At the r2SCAN meta-GGA level, hafnium(IV) oxide (space group Pbcn, #60) shows a net magnetization of 0.00 μB/atom. According to r2SCAN+U, CaCo₂Sb₂O₈ (space group Cmce, #64) has an average volume per atom of 13.1 Å3/atom. According to TASK, sodium metaantimonite (space group C2/c, #15) has a calculated E_g^dir − E_g (TASK) of 0.03 eV. According to r2SCAN meta-GGA, the Nb₃Mo₄ (0001) surface (space group R3̄m, #166) has an E_surf of 2.95 J m-2. At the r2SCAN meta-GGA level, GdYC₄ (space group Cmmm, #65) shows a maximum on-site magnetic moment of 6.88 μ_B, a magnetic polarization J of 0.00 T, an absolute DOS spin polarization at E_F of 0.00 % and an energetic preference for ferromagnetism over the lowest-lying alternative ordering of -17 meV per magnetic atom. At the G0W0@r2SCAN (with r2SCAN's spin-orbit coupling added) level, TlAgI2 (space group I4/mcm) shows a calculated minimum direct band gap (G0W0+SOC) of 2.38 eV and a lowest direct bandgap relative to the fundamental bandgap (one-shot GW with spin-orbit interaction) of 0.00 eV. According to HSE06 hybrid DFT, perovskite mercury titanate (space group R3̄c, #167) has an assured HSE06 hole DOS effective mass of 2.84 m₀. At the r2SCAN meta-GGA level, Suzuki-type Li₆MgBr₈ shows an incompressibility of 25 GPa.